Calculated properties

Formula & Space group & System & Method & Remark & Result \\
\hline
amorphous InGaZnO_x (In/Ga/Zn molar ratio 2/1/2) & - & O atom (bonded to 2 In, 1 Ga and 1 Zn; 2.84 Å from the defect) at an O vacancy holding two H (charge 0; as two H on metals; the missing O was bonded to 3 In and 1 Zn; nearest metals In at 2.0 Å, Zn at 2.1 Å, In at 2.2 Å, In at 2.3 Å and Zn at 3.6 Å) & r²SCAN & not checked against measurements; a learned potential made the glass; with the core hole its sign may differ & initial-state O 1s binding-energy shift (relative to its element's mean in the defect-free film) -0.50 eV; initial-state O 1s binding-energy shift (relative to the same atom without the defect) -0.14 eV \\
interstitial oxygen near the Si$_{4}$O$_{5}$N$_{2}$/Si(001) heterointerface & - & 0.1 Å from interface 1 in a-Si$_{4}$O$_{5}$N$_{2}$, bonded to 2 Si for q = 0 and to 2 Si for q = -2 & HSE06 & one site in one model; its rebonding leaves an atom further out short of a bond; this method missed its lab check & effective correlation energy U (charge -1) -3.25 eV \\
Ge(100)-(2×1)-H with H–Ge–Ge–H dimers, after uptake of 0.8 O per nm² & - & cell area 1.28 nm² & r2SCAN+rVV10 & this method missed its lab check on level shifts & shift of the vacuum level from the unmodified surface (against the potential deep in the slab) 0.02 eV \\
an O vacancy holding one H in amorphous In-Al oxide (In:Al = 2:1) & - & - & HSE06 & a learned potential made the glass; not checked against measurements; leaves out levels buried in the valence band; some of its traps are shallow in r2SCAN, and may ionise in a larger cell & standard deviation over sites of the filled Kohn-Sham defect level (charge -1) 0.39 eV \\
monoclinic ZrO$_{2}$ & P2$_{1}$/c, No. 14 & F replacing O next to Y replacing Zr, charge -1, spin 1/2, on the O site with 3 Zr at a mean 2.09 Å, about C1 symmetry, nucleus: Zr with 7 O at 2.08 to 2.26 Å, 3.24 Å from the atom with the most spin & PBEsol on HSE06 geometries & hardly checked against measurements for such a metal; much of the isotropic part may be the PAW potential's error; the isotropic part is numerically unsure by about 3 MHz; the orbital term is left out, and may be large; the isotropic part lacks core polarization & isotropic ⁹¹Zr hyperfine coupling a 22.6 MHz \\
ZnBr$_{2}$ (CdI$_{2}$ type) on ZrS$_{2}$ as a parallel bilayer in the eclipsed AbC AbC stacking & - & stacking order: bottom → top, anions: uppercase, in-plane lattices: strained to match & r2SCAN+rVV10 & not checked against measurements & valence band maximum relative to the vacuum above (at Γ) -6.765 eV; share of the valence band maximum on layer 1 from the bottom 100 %; share of the valence band maximum on layer 2 from the bottom 0.00 %; conduction band minimum relative to the vacuum above (at M) -5.182 eV; share of the conduction band minimum on layer 1 from the bottom 99 %; share of the conduction band minimum on layer 2 from the bottom 1 % \\
sphalerite ZnSe & - & Zn-site vacancy next to interstitial H, charge -1, C3v symmetry, local vibrational mode: the 2nd highest of 2, a bend or wag of H across its bond to Se, 2-fold degenerate & PBEsol at r2SCAN's lattice & - & harmonic wavenumber (64-site cell, one k-point) 474 cm-1 \\
(2×1)-reconstructed Si(100) surface with each dimer atom capped by a single H & - & band of the rock of CH2 bonded to two C (mixed with the rock of CH3 bonded to C; one mode per cell) at the reacting site after the step Si-H* + Ru(EtCp)(dmpd) → Si-Ru(EtCp)* + Hdmpd (dmpd = 2,4-dimethylpentadienyl), simulation cell of 1.2 nm² & PBEsol & not checked against measurements; the product may have lower forms; rough, from few k-points & infrared intensity (per cell, summed over both in-plane directions) 3.7 km/mol \\
solid MnCl$_{2}$ & R-3m & etch reaction MnCl2(s) + CH3OH(g) → MnCl(OCH3)(g) + HCl(g) & rev-vdW-DF2//r2SCAN+rVV10 & only r2SCAN+rVV10 has a lab check's verdict & overall reaction energy per atom removed 2.60 eV \\
polar orthorhombic (Pca21) ZrO2 with Ho on 12.5% of the cation sites and compensating vacancies on 3.12% of the O sites & - & stress-free, one quasi-random Zr28Ho4O62 cell & HSE06 & not checked against measurements; a more distorted form of the stress-free polar phase is lower; 4f levels left out & computed band gap (counting any defect levels) 5.06 eV \\
amorphous InGaZnO_x (In/Ga/Zn molar ratio 1/2/1) & - & In atom (bonded to 5 O; 2.97 Å from the defect) at interstitial H (charge +1; as a hydroxyl; nearest metals Ga at 2.5 Å, In at 2.7 Å, In at 3.0 Å, Zn at 3.0 Å and Ga at 3.1 Å) & r²SCAN & not checked against measurements; a learned potential made the glass; without the cell's charged background, about 0.2 eV higher per unit of positive charge; with the core hole its sign may differ & initial-state In 1s binding-energy shift (relative to its element's mean in the defect-free film) 0.39 eV; initial-state In 1s binding-energy shift (relative to the same atom without the defect) 0.08 eV \\
the reaction Sc(Me-amd)Cp2* → Sc(cyclo[CCHCHCHCH])(Me-amd)(Cp)* + H* on Al/Sc-terminated Al3Sc(111) precovered with 2.0 (Cp) per nm² & - & 2.03 nm² cell, Me-amd: N,N'-dimethylacetamidinate & RPBE//rev-vdW-DF2 & the reactant is unbound in this method, so this means little & activation barrier from the adsorbed reactant 1.69 eV \\
ordered GeSe$_{0.75}$S$_{0.25}$ & P$\bar{1}$, No. 2 & Sn replacing Se, ordered alloy, Wyckoff position 2i, coordinated by 3 Ge at an average distance of 2.57 Å & HSE06 & a further charge may be stable; a lower state may be missing & lowest stable charge -2 e \\
theta-Al$_{2}$O$_{3}$ & - & C$_{\mathrm{i}}$ migration, path: the lowest for long-range travel along one line, charge -2 & r²SCAN & not checked against measurements & migration barrier at a hydrostatic volume change of -1.5% 1.242 eV; migration barrier at a hydrostatic volume change of +1.5% 1.390 eV; migration barrier at -2% biaxial strain in the (001) plane 1.025 eV; migration barrier at -1% strain under uniaxial stress along [100] 1.199 eV; migration barrier at +1% strain under uniaxial stress along [100] 1.436 eV \\
gaseous AlH2(iBu) & - & name: dihydrido(isobutyl)aluminium & binary-encounter-Bethe (BEB) theory on G0W0 levels//ωB97X-D3(BJ) & not checked against measurements & electron-impact ionization rate coefficient (Maxwellian electrons, kT = 2 eV) 3.5e-16 m³/s; electron-impact ionization rate coefficient (Maxwellian electrons, kT = 3 eV) 3.2e-15 m³/s; electron-impact ionization rate coefficient (Maxwellian electrons, kT = 5 eV) 2.2e-14 m³/s; electron-impact ionization rate coefficient (Maxwellian electrons, kT = 10 eV) 1.2e-13 m³/s \\
SiH$_{3}$CH$_{3}$(ads) → SiH$_{2}$CH$_{3}$(ads) + H(ads) on C54-TiSi$_{2}$(131) (Si/Ti termination, a < b < c) & - & - & r2SCAN+rVV10//rev-vdW-DF2 & the same calculation in rev-vdW-DF2 missed its lab check & activation barrier from the adsorbed reactant 0.05 eV; energy of the transition state relative to the gas-phase reactant -1.19 eV \\
bare Rh(111) & - & ordered monolayer of the thiol C11H24OS (R-SH → RS* + ½ H2, R = 11-hydroxyundecyl), 5.36 molecules per nm², 1 per cell & r2SCAN+rVV10 on rev-vdW-DF2 geometries & this kind of calculation missed its lab check; such changes were mostly too negative & change in work function on coating -2.23 eV \\
additional B atom in a-Ta$_{36}$Si$_{14}$N$_{50}$ & - & one cell, most favorable site, Ta–2.15/2.16/2.17/2.17/2.21/2.22 Å, ZPE neglected & r²SCAN & not checked against measurements; the glass itself settled at a site, which makes this unsure; a most stable site has a host atom moved to another place, and a lower one may have been missed; a learned potential made the glass & solution energy at the most stable site (per atom, from α-rhombohedral B) -0.59 eV \\
a shorted capacitor of wurtzite Al0.67Sc0.33N (0001) between Mo(110) electrodes & - & 8 cation planes thick, ordered alloy with zigzag chains of the rarer cation, bcc Mo strained to fit the film, abrupt single-domain model, with 1/3 H added for each outermost cation at its top interface, polarized toward the top interface & PBEsol on r2SCAN+rVV10 geometries & not checked against measurements & shift of the top interface's electron barrier from the stoichiometric interface's -0.02 eV \\
non-crystalline Ga-Zn oxide of metal composition Ga:Zn = 2:1 & - & O atom (bonded to 1 Ga and 2 Zn; 3.23 Å from the defect) at an O vacancy holding one H (charge +1; as H on metal; the missing O was bonded to 3 Ga; nearest metals Ga at 1.8 Å, Ga at 1.9 Å, Ga at 2.9 Å, Ga at 3.5 Å and Zn at 3.5 Å) & LAK on r2SCAN geometries & such values missed their lab check; a learned potential made the glass & quadrupole coupling C_Q of ¹⁷O 4.77 MHz \\
reaction Ta((CH3)3CN)(HN(CH3)2)N* → Ta((CH3)3CN)N* + HN(CH3)2* on N-terminated ε-TaN(10-11) & - & - & r2SCAN+rVV10//rev-vdW-DF2 & the same calculation in rev-vdW-DF2 missed its lab check; the barrier may be far too high, as the path may not begin at the reactant's lowest pose; the saddle is mainly another motion than the bond's breaking & activation barrier from the adsorbed reactant 1.35 eV \\
decomposition of Co(CH$_{2}$CHCH$_{2}$)(CO)$_{3}$* to Co(CH$_{2}$CHCH)(CO)$_{3}$* + H* over Co/Si-terminated CoSi(100) in the presence of preadsorbed atomic chlorine (6.4 atoms/nm²) & - & A = 1.56 nm² & optB88-vdW//rev-vdW-DF2 & the same calculation in rev-vdW-DF2 missed its lab check on clean surfaces' barriers; the surface itself rearranges; the layer rearranges into a higher form than its reference, and a lower one may exist; the barrier may be too high, as the path starts above the reactants' lowest state & activation barrier from the adsorbed reactant 0.74 eV \\
Ta_Ti-doped TiO$_{2}$ anatase (I41/amd) at 6.25% Ti-site occupancy (1.8×10^21 cm^-3) & - & periodic charge-neutral doping, pristine r2SCAN lattice constants, SOC not included & r²SCAN & not checked against measurements & Fermi level above the conduction band edge (undoped host with as many electrons in jellium) 0.450 eV \\
wurtzite GaN & - & Cd replacing Ga next to a Ga-site vacancy, total spin moment of 2 μB in the -2 charge state and 1 μB in the -3 charge state & HSE06 & the pair isn't bound at some charges; such energies were too low in their lab check & vertical emission energy if radiative (electron capture at charge -2) 0.47 eV; vertical photoionization energy (electron release from charge -3) 1.63 eV; vertical emission energy if radiative (hole capture at charge -3) 1.58 eV; vertical photoionization energy (hole release from charge -2) 2.75 eV \\